{"compound": "ordered PtGe₀.₅Si₀.₅", "space_group": "P4/mmm", "method": "r²SCAN", "formation energy [eV per atom]": -0.1}
{"compound": "Mo3ReS8", "space_group": "P-6m2", "method": "LDA (VWN)", "density of states within about 0.4 eV of the Fermi level [states/eV per atom]": 0.254}
{"compound": "MnFe₄Co₃", "space_group": "Pm", "system": "uniaxial strain ε = -0.5% along [001]", "method": "GGA-PBE", "theoretical band gap [eV]": 0.0}
{"compound": "Mn₂Co₄GeSb", "space_group": "R3̄m", "method": "DFT-LDA", "formation energy [eV per atom]": -0.1}
{"compound": "Na₃CuO₃", "space_group": "P4₂/mnm", "method": "B3LYP", "theoretical band gap [eV]": 3.1}
{"compound": "Zn₆MoWN₈", "space_group": "Pm", "method": "GGA-PBEsol", "theoretical smallest direct gap [eV]": 2.538}
{"compound": "ordered Ge₀.₁₂₅Si₀.₈₇₅C", "space_group": "P3m1", "method": "GGA-PBE", "volume [Å³ per atom]": 11}
{"compound": "BiTaTe₄", "space_group": "R3̄m", "method": "GGA-PBEsol", "density of states within about 0.2 eV of the Fermi level [states/eV per atom]": 0.662}
{"compound": "In₃TeSeS", "space_group": "Cm", "system": "ε_biax = +2% in the (100) plane", "method": "PBE+D3(BJ)", "electron effective mass [electron masses]": 0.11}
{"compound": "AlB2-type ScB₂", "system": "at 12 GPa", "method": "DFT-LDA", "density of states within about 0.2 eV of the Fermi level [states/eV per atom]": 0.291, "mean Fermi velocity [10⁵ m/s]": 6.204}
{"compound": "GeSe", "system": "2D form", "method": "GGA-PBEsol", "mean in-plane Young's modulus of the sheet [N/m]": 46.97}
{"compound": "Li₅FBr₄", "space_group": "I4/mmm", "method": "GGA-PBE", "hole mass (harmonic mean over directions) [m_e]": 1.152}